DFT results

Compound, Symmetry, Theory, Enthalpy of formation [eV per atom]
Ti6Ge2Si, P-62m, r²SCAN, -0.70